Simulation summary

crystal, space group, case, method, remark, result
PdAl4Si, #166, -, r2SCAN-L, doubtful: it includes the strain energy of another functional's geometry, E_form -0.27 eV per atom
Sr2CN2F2, #164, "(11-20) surface, film 10.0 angstroms in thickness", SevenNet-l3i5+D3(BJ) (machine-learned potential), -, surface energy γ 0.70 J/m²
InSbSe3, P3m1, "sheet, 2 layers", HSE06+D3, -, energy of cleavage 0.25 J/m²
LiNd2O3H, #71, "(010) surface, film 3.6 angstroms in thickness", DFT-PBEsol, -, electron affinity 2.72 eV
MgCdZnTe3, #44, -, DFT-PBEsol, -, computed energy band gap 1.23 eV
ZrSc2Sn, #123, -, PET-MAD-S 1.6 (machine-learned potential), -, cell volume per atom 22.5 Å³/atom
TiTaC, #156, "(11-20) surface, film 7.6 angstroms in thickness", WC, doubtful: it includes the strain energy of another functional's geometry, surface energy γ 3.20 J/m²
Ru3Sn7, #229, "Bi_{Sn} center (7-fold site), 1-in-28 replacement", hybrid DFT (HSE06), -, computed energy of the lowest unoccupied state relative to the highest occupied state 0.000 eV
PdNiAuIn2, #156, -, DFT (r2SCAN), -, average DOS within approximately ±0.2 eV of the Fermi level 0.413 states/eV per atom
Zr2TiV6Mn3, #71, -, MACE-MPA-0 (machine-learned potential), -, bulk modulus B 157 GPa
Fe5Co3Pd2, #123, "(101) surface, film 5.4 angstroms in thickness", DFT-PBEsol, -, workfunction 4.40 eV
Y6CSe5, #12, "neutral Se_{i} center, simulation box of 36 atoms", hybrid DFT (HSE06), -, average DOS within approximately ±0.4 eV of the Fermi level 0.282 states/eV per atom